Q: What does rSCAN give for FePtSe in P-3m1?
A: The density of states within about 0.2 eV of the Fermi level is 0.611 states/eV per atom, the spin polarisation near the Fermi level is 3.92 % and the largest spin moment on one atom is 2.809 μB.

Task: estimate the DFT (PBEsol) result for Br2 Cl4 K2 Mn1 in No. 139 (-1.2% uniaxial strain parallel to [001]) (remark: doubtful).
Answer: hole mass (harmonic mean over directions) 1.150 m_e

Task: estimate the r2SCAN meta-GGA result for Mg4CuSe5 in Immm.
Answer: volume 20 Å³ per atom

Q: What does DFT (PBEsol) give for Ag₅Cu₂ intermetallic in No. 139?
A: The volume is 15 Å³ per atom.

Q: What does DFT (PBEsol) give for C1 Ge1 Si8 in No. 160 (remark: doubtful)?
A: The density of states within about 0.2 eV of the Fermi level is 0.092 states/eV per atom.

Q: What does DFT (PBEsol) give for the strontium lead silicide SrPbSi in No. 62?
A: The volume is 28 Å³ per atom.

Task: estimate the LDA+U result for the manganese platinum oxide MnPt₃O₈ in No. 166.
Answer: net moment 0.2 μB per atom

Task: estimate the r2SCAN meta-GGA result for the niobium molybdenum gallium germanide Nb₃Mo₃GaGe in No. 146.
Answer: density of states within about 0.2 eV of the Fermi level 0.595 states/eV per atom, shear modulus (Hill average) 107.0 GPa, Young's modulus (Hill average) 274.7 GPa, elastic constant C11 350.4 GPa, elastic constant C12 137.5 GPa and elastic constant C13 150.1 GPa

Task: estimate the evGW0@r²SCAN result for the strontium titanium oxide SrTi₃O₇ in No. 11.
Answer: calculated smallest direct gap 5.184 eV

Q: What does r2SCAN meta-GGA give for Br3 Co1 H4 N1 in No. 173?
A: The calculated band gap is 0.8 eV.

Q: What does r2SCAN meta-GGA give for the zirconium palladium antimonide ZrPd₂Sb in No. 194?
A: The volume is 19 Å³ per atom.

Task: estimate the r2SCAN meta-GGA result for Ag2 In1 Sb1 Se4 in No. 119 (-0.5% isotropic strain within the (001) plane).
Answer: lattice constant a 5.627 Å, lattice constant c 11.60 Å, density 6.946 g/cm³, mean distance to the nearest neighbour 2.809 Å, shortest distance from Ag to its first shell of neighbours 2.814 Å and longest distance from Ag to its first shell of neighbours 3.001 Å

Q: What does PET-OMAD-S (machine-learned potential) give for BePb3S4 in R-3m?
A: The volume is 22 Å³ per atom.

Task: estimate the r²SCANh result for pyrite-type GeN₂ (-3% [111] uniaxial strain, lateral dimensions fixed).
Answer: onset of strong absorption (10 per μm) 5.175 eV, reflectance at 589 nm 17.67 %, refractive index at 589 nm 2.450, extinction coefficient at 589 nm 0.000, refractive index at 193 nm 3.100 and extinction coefficient at 193 nm 0.436

Q: What does DFT (PBEsol) give for Cd2Ga2O5 in R3m (+3.6% shear strain between [0001] and [11-20])?
A: The energy relative to the unstrained cell is 1.112 meV/atom and the shear stress is 0.786 GPa.

Task: estimate the DFT (PBEsol) result for the cobalt rhodium chloride CoRhCl₆ in No. 148.
Answer: volume 19 Å³ per atom

Task: estimate the MACE-MPA-0 (machine-learned potential) result for Sr2SnH8 in C2/m.
Answer: volume 15 Å³ per atom

Task: estimate the DFT-LDA result for Sc2RuAu in Fm-3m (on the lattice of Sc2RuPd).
Answer: density of states within about 0.2 eV of the Fermi level 0.563 states/eV per atom and mean Fermi velocity 5.792 10⁵ m/s

Task: estimate the rVV10 result for Cd1 I2 O2 Pb2 in No. 12 (remark: without LO-TO splitting).
Answer: top optical phonon 414 cm⁻¹

Task: estimate the r²SCAN+D3(BJ) result for As₂S₃ (diarsenic trisulfide) in No. 11 (keeping the Sb₂S₃ lattice).
Answer: hole mass (harmonic mean over directions) 0.373 m_e and median energy of the optical transitions 1.981 eV

Experiment gives unstrained CsBr (CsCl type, Pm-3m) a band gap of 7.3 eV (mostly low-temperature values).
Task: estimate the HSE06 hybrid DFT result for CsBr (cesium bromide) in No. 221 (keeping the TlBr lattice).
Answer: calculated band gap 5.7 eV

Task: estimate the PET-MAD-S 1.6 (machine-learned potential) result for IrPt₅ intermetallic in No. 12 (at 16 GPa).
Answer: volume 14 Å³ per atom

Q: What does WC give for L12 titanium trialuminide?
A: The volume is 15 Å³ per atom.

Task: estimate the DFT-LDA result for Fe₄Co₂PdNi intermetallic in No. 99 (at 4 GPa).
Answer: calculated band gap 0.0 eV

Task: estimate the PET-OMAD-S (machine-learned potential) result for As1 Ca3 Cd2 P3 in No. 8.
Answer: lowest optical phonon at the zone centre (negative if imaginary) 75.40 cm⁻¹

Q: What does DFT-LDA give for the hafnium titanium tungsten carbide Hf₂TiWC₄ in No. 12 (remark: doubtful: it includes the strain energy of another functional's geometry)?
A: The energy of formation is -0.8 eV per atom.

Q: What does DFT (PBEsol) give for ordered Ca₃Sn₀.₅Si₀.₅O in No. 123 (ε_biax = +2.4% in the (110) plane, all other strains zero)?
A: The calculated band gap is 0.0 eV.

Q: What does HSE12s give for S3 Sb1 in No. 2?
A: The calculated band gap is 1.4 eV.

Task: estimate the mBJ result for Ba1 K2 Mn1 O8 V2 in No. 164 (-2% isotropic strain within the (112̄0) plane).
Answer: net moment 0.4 μB per atom

Task: estimate the PET-OMAD-S (machine-learned potential) result for TlTeS in P21/c.
Answer: bulk modulus 31 GPa

Task: estimate the r2SCAN meta-GGA result for Ge2 Nb1 Si4 W2 in No. 42 (-1.5% uniaxial strain parallel to [010]).
Answer: volume 14 Å³ per atom

Q: What does MS2 give for the calcium silver selenide CaAg₂Se₄ in No. 88 (at 1 GPa)?
A: The density of states within about 0.4 eV of the Fermi level is 0.221 states/eV per atom.